DFT results

When the gas-phase dissociation TeMe(SMe)⁻ → Te(SMe) + CH3⁻ is calculated with ωB97M-V//ωB97X-D3(BJ) (remark: not checked against measurements), the dissociation energy D_0 is 2.68 eV.

When interstitial Pd in zinc-blende GaAs in F-43m (with the pure elements as reservoirs) is calculated with rev-vdW-DF2 with HSE06 band edges (remark: a lower state may be missing; not checked against measurements), the E_form (EF at midgap) is 1.36 eV and the favoured charge state with the Fermi energy at the middle of the band gap is 0.00 e.